Simulation summary

[LAK with a full core hole on r2SCAN geometries] amorphous indium gallium zinc oxide with an atomic ratio of In:Ga:Zn = 1:3:6, O atom (neighbours Ga at 1.83 Å (which has 3 O), Zn at 2.04 Å (4 O), Zn at 2.12 Å (4 O), Zn at 2.21 Å (3 O); 2.49 Å from the defect) at an O vacancy (charge 0; the missing O was bonded to 1 Ga and 3 Zn; nearest metals Zn at 1.4 Å, Zn at 1.6 Å, Zn at 2.0 Å, Ga at 2.5 Å and Zn at 2.9 Å) (remark: such values missed their lab check; a learned potential made the glass): O K-edge NEXAFS onset shift referenced to the same atom without the defect = -0.90 eV, shift in the center of gravity of the O K-edge absorption relative to the same atom without the defect = -0.24 eV
[DFT-HSE06] complex of added fluorine and a trivalent carbon center (back-bonded to three Si) near the interface in SiO2-covered polar-face 4H-SiC, 1.0 Å from the SiO2/4H-SiC(000-1) C-face interface (interface 2), on the 4H-SiC side (remark: one site in one model; the site was built around H, so may be tight; a lower structure may be missing; not checked against measurements): ΔE_pass (molecular F2 reference, EF at 4H-SiC midgap, negative if exothermic) = -2.98 eV, passivation reaction energy (negative if exothermic) from HF, releasing 1/2 H2 (Fermi level at mid-gap of 4H-SiC) = -0.08 eV
[ωB97M-V//r2SCAN+rVV10] SiH4 adsorbate on 4H-SiC(0001) with a complete Si–OH termination layer, 1.02 intact molecules per nm² (remark: not checked against measurements; an idealized termination): E_slab+ads − E_slab − E_ads,free = -0.23 eV
[r2SCAN-D4//ωB97X-D3(BJ)] the gas-phase ligand exchange ZnCl2 + AlH(CH3)2 → ZnHCl + Al(CH3)2Cl (remark: not checked against measurements): ΔH of reaction at 298 K = -67.1 kJ/mol
[DFT-r2SCAN] amorphous Ga-Zn-O with Ga:Zn = 1:1, Zn atom (bonded to 4 O; 2.03 Å from the defect) at an O vacancy (charge +2; the missing O was bonded to 1 Ga and 3 Zn; nearest metals Zn at 2.0 Å, Zn at 2.3 Å, Zn at 2.5 Å, Ga at 3.2 Å and Ga at 3.2 Å) (remark: not checked against measurements; a learned potential made the glass; includes a lasting rearrangement of the glass; without the cell's charged background, about 0.2 eV higher per unit of positive charge; with the core hole its sign may differ): Zn 1s binding energy shift without final-state effects, relative to the Zn average in the defect-free film = 1.15 eV, Zn 1s binding energy shift in the initial-state approximation, relative to the same atom without the defect = 0.82 eV
[r2SCAN+rVV10] a-Al2O3 (7.2 OH/nm²), full inhibitor layer of tris(dimethylamino)(methyl)silane (bound by SiMe(NMe2)3 + H* → SiC5H15N2* + C2H7N), 1.11 nm² supercell, coverage of 1.8 molecules/nm² (remark: one patch of a glass that a learned potential made; the full layer is bonded otherwise than a lone molecule; the slab has a lower form): energy of the highest occupied electronic state of the slab with respect to the vacuum level = -4.72 eV, conduction-band edge of the slab with respect to the vacuum level = -1.75 eV
[scalar-relativistic CCSD(T)] isolated system of one neutral nickel atom and one neutral iodine atom, lowest-energy state found, zero impact parameter, as a function of c.m. collision energy (remark: not checked against measurements): distance of closest approach r0 at E = 1 eV = 1.801 angstrom, distance of closest approach r0 at E = 3 eV = 1.721 angstrom, distance of closest approach r0 at E = 10 eV = 1.559 angstrom, distance of closest approach r0 at E = 30 eV = 1.350 angstrom, distance of closest approach r0 at E = 100 eV = 1.092 angstrom
[r2SCAN+rVV10] amorphous SiO2 with 4.1 OH per nm², band of the O-H stretch of hydrogen-bonded OH bonded to Mo and Si (one mode per cell) at the reacting site before the step O-H* + O-MoCl4* → (O)2MoCl3* + HCl (earlier: MoCl5 binds at O-H and loses Cl as HCl), 1.5 nm² cell (remark: one small patch, and a learned potential made the glass): mean bond distance of the stretching bonds = 0.990 angstrom, Cartesian force constant of the bonded pair projected onto the bond axis = 37.1 eV/Å², H···O hydrogen-bond length = 1.80 angstrom
[r2SCAN+rVV10//rev-vdW-DF2] transfer of one oxygen atom from N2O* to the surface, leaving N2*, on Ru(0001) initially covered with 1.9 EtCp groups/nm², A = 1.59 nm² (remark: not checked against measurements): ΔrE for separately adsorbed species = -2.59 eV
[transition-state theory on r2SCAN+rVV10] clean silicon (001) surface with a 2×1 reconstruction, reaction GeH4(g) → GeH3* + H* (dissociative adsorption) at the two atoms of one dimer (bare Si and bare Si), surface supercell of 2.36 nm² (remark: this method missed its lab check on barriers): log10 of the rate in s⁻¹ per unoccupied site for gas-phase reactant at 1 Torr crossing the barrier at 400 °C = 3.4, log10 of the rate in s⁻¹ per unoccupied site for gas-phase reactant at 1 Torr crossing the barrier at 600 °C = 3.3, log10 of the rate in s⁻¹ per unoccupied site for gas-phase reactant at 1 Torr crossing the barrier at 800 °C = 3.3, log10 of the rate in s⁻¹ per unoccupied site for gas-phase reactant at 1 Torr crossing the barrier at 1000 °C = 3.3, lg(k/s⁻¹), adsorbed state → TS, at 400 °C = 9.9, lg(k/s⁻¹), adsorbed state → TS, at 600 °C = 10.4
[HSE06 on r2SCAN geometries] amorphous InGaZnO4 of low density (5.24 g/cm³), O atom (bonded to 1 In, 1 Ga and 1 Zn; 3.44 Å from the defect) at an O vacancy holding one H (charge -1; as H on metal; the missing O was bonded to 1 In, 1 Ga and 1 Zn; nearest metals Ga at 1.8 Å, Zn at 2.1 Å, In at 2.3 Å, Zn at 2.9 Å and Zn at 3.2 Å) (remark: such values missed their lab check; a learned potential made the glass; it may ionize in a larger cell; metals trap two of the electrons, and in HSE06 such forms are almost never as stable as charge +1): ¹⁷O quadrupolar coupling constant C_Q = 4.04 MHz
[r2SCAN+rVV10] substrate-free HfO2 film with a thickness of 8 cation layers, cut parallel to the (101) plane of the polar Pca21 crystal, c as the polar axis, H⁺ adsorbed on the negative surface and O exchanged for N on the positive surface, 1 of each per cell of area 36 Å² (remark: not checked against measurements): mean bond length of N bound to 4 cations (inside the film) = 2.14 Å, mean Bader charge of N bound to 4 cations (inside the film) = -1.65 e
[optB88-vdW//rev-vdW-DF2] Cp adsorbed on Si-terminated ZrSi2(021) (axes c < a < b) (remark: the same calculation in rev-vdW-DF2 missed its lab check): formation energy ΔEf with respect to gaseous CH4 and H2 = 4.99 eV
[optB88-vdW//r2SCAN+rVV10] amorphous Si3N4 surface with 4.3 NH2 nm⁻² and 4.3 NH nm⁻², reaction N-H* + RuO4 → N-RuO3(OH)*, supercell area of 1.16 nm² (remark: r2SCAN+rVV10 missed its lab check on barriers; a lower path may exist; a spin crossing wasn't calculated; an electron probably moves on adsorption; its edge-sharing tetrahedra may be unusually reactive; its electronic state is in doubt; one patch of a glass that a learned potential made; the slab has a lower form): activation barrier from the adsorbed state = 1.22 eV
[DFT-r2SCAN] amorphous indium gallium zinc oxide with an atomic ratio of In:Ga:Zn = 4:2:3, Zn atom (bonded to 5 O; 2.55 Å from the defect) at interstitial H (charge -1; as a hydroxyl; nearest metals Zn at 2.3 Å, Zn at 2.5 Å, Zn at 2.7 Å, In at 2.7 Å and In at 2.8 Å) (remark: such values missed their lab check; a learned potential made the glass; it may ionize in a larger cell; metals trap two of the electrons, and in HSE06 such forms are almost never as stable as charge +1): ⁶⁷Zn quadrupole coupling constant (C_Q) = 38.4 MHz, EFG asymmetry parameter η = 0.45
[r2SCAN+rVV10//rev-vdW-DF2] H2 adsorbed on the Mo(110) surface at an ethylbenzene precoverage of 2.3 nm⁻², 1.75 nm² cell, PhEt: ethylbenzene (remark: the same calculation in rev-vdW-DF2 missed its lab check on clean surfaces; it may split as it lands): chemisorption or physisorption energy (negative if bound) = -0.53 eV
[DLPNO-CCSD(T)/CBS//B3LYP-D4 plus ωB97M-V/SMD solvation] Si–O bond-breaking reaction of the SiO2 model cluster SiF3-OSiH3 with HO2⁻ (O–O bond retained) in water, associative pathway, 3 additional explicit waters, etchant concentration 1 mol/L (remark: this method missed its lab check): G_rel of the reactant complex (RC) at 25 °C, with the infinitely separated reactants set to zero = 22.9 kJ/mol, ΔG of the first intermediate (adduct) vs. separated reactants at 25 °C = -49.1 kJ/mol, Gibbs energy of the Si–O bond-forming transition state (TS2) at 25 °C measured from the reactants at infinite separation = -31.0 kJ/mol, Gibbs free energy change from the separated reactants to the second intermediate, an adduct, at 25 °C = -34.7 kJ/mol, free energy of the third transition state (3 hydrogen transfers) relative to the isolated reactants at 25 °C = 2.3 kJ/mol, G_rel of the 3rd intermediate (adduct, T = 25 °C, zero at isolated reactants) = -37.3 kJ/mol
[RPBE ΔSCF on r2SCAN+rVV10 geometries] bare RuAl(110), Cl atom (bonded to Al and 2 Ru of the surface) of reacted ClF3 (split into Cl (on Al and Ru), F (on Al and Ru) and 2 × F (on Al)), coverage 1.00 per nm² (remark: its lab check passed, but had no case like this; other products may be lower): Cl 2p3/2 XPS peak position on a Fermi-referenced binding-energy scale calibrated with one measured line = 198.85 eV
[DFT-r2SCAN] zinc-blende SiGe (space group F-43m), interstitial vanadium (V, which isn't a vacancy), an ordered alloy, net spin 3 μB at charge +2 and 4 μB at charge +1: total mass-weighted distortion ΔQ (+2/+1) = 0.44 amu^½ Å, largest single-atom relaxation between charge states +2 and +1 = 0.01 angstrom
[DFT-r2SCAN] interstitial H in a non-crystalline In-Ga-Zn mixed oxide (In:Ga:Zn = 2:1:3 by moles of metal) (remark: a learned potential made the glass; not checked against measurements; the RPA puts such levels lower in energy; some of its traps are shallow in r2SCAN, and may ionise in a larger cell): standard deviation of the ε(+1/-1) transition level across defect sites = 0.20 eV, spread (1σ) of the +1/-1 defect transition level over sites, once any downhill hop has occurred in each charge state = 0.21 eV
[r2SCAN-D4//ωB97X-D3(BJ)] AlH2(AsH3) → AlH2 + AsH3 (gas phase) (remark: not checked against measurements): D_0 = 0.52 eV
[scalar-relativistic r2SCAN] isolated system of one neutral titanium atom and one neutral xenon atom, lowest unrestricted SCF solution located: ⟨S²⟩(R = 0.25 Å) = 2.01, ⟨S²⟩(R = 0.3 Å) = 1.00, ⟨S²⟩(R = 0.35 Å) = 1.48, ⟨S²⟩(R = 0.4 Å) = 2.00, ⟨S²⟩(R = 0.45 Å) = 2.01, ⟨S²⟩(R = 0.5 Å) = 2.01
[DFT-r2SCAN] Ir (space group Fm-3m), free-standing 0.65 nm diameter [100] nanowire, 9 atoms per repeat (remark: magnetic here, unlike the bulk, perhaps spuriously; functionals differ widely on its moments; its moments gain little, and may vanish with more k-points; a lower magnetic state may have been missed): density of states at the Fermi level = 0.815 states/(eV atom)
[TASK on r2SCAN+rVV10 geometries] ferroelectric orthorhombic (Pca2_1) Hf0.5Zr0.5O2(001) sandwiched between TiN(110) electrodes under short-circuit conditions, single-domain ordered-alloy slab with 8 cation planes, rock-salt-structured TiN strained to match it, abrupt contacts, P = 0 for cubic fluorite (remark: the same calculation in HSE06 missed its lab check): n-type SBH (polarization away from the interface) = 2.10 eV, n-type Schottky barrier with polarisation pointing towards the interface = 0.91 eV, hole Schottky barrier height with polarization pointing away from the interface = 3.20 eV, hole injection barrier at the electrode to which the polarization points = 4.40 eV